Formula, System, Theory, Remark, Result
defect complex of an oxygen vacancy and an added hydrogen atom near the a-HfO₂/a-SiO₂ heterointerface, "d_int = 2.0 Å (in a-HfO₂, from interface #1)", HSE06, one site in one model; a metastable level; includes a wider rearrangement of the stack; this method missed its lab check, "trap energy ET − EV for the 0/-1 transition, with respect to the a-HfO₂ valence band 4.27 eV"
defect complex of an oxygen vacancy and an added hydrogen atom near the a-HfO₂/a-Al₂O₃ heterointerface, "d_int = 5.5 Å (in a-HfO₂, from interface #1)", r²SCAN, one site in one model; the passivant doesn't stay bonded at the defect; includes a wider rearrangement of the stack; an unsure charge correction; the same calculation in HSE06 missed its lab check, "trap energy ET − EV for the +3/+1 transition, with respect to the a-HfO₂ valence band 2.44 eV"
O_i in the interfacial region of HfO₂ on Ge(001), "0.5 Å into the Ge from interface 1, the upper (001) face of Ge against HfO2, bonded to 2 Ge at charge +2, bonded to 1 Ge + 1 Hf at charge -2", HSE06, one site in one model; one charge is only metastable; includes a wider rearrangement of the stack; the defect moves or rebonds away from this site; not converged with the cell's size; its depth differs with its charge; this method missed its lab check, "trap energy ET − EV for the 0/-2 transition, with respect to the a-HfO₂ valence band 2.86 eV; energy from the 0/-2 transition level up to the amorphous HfO₂ CBM 2.69 eV"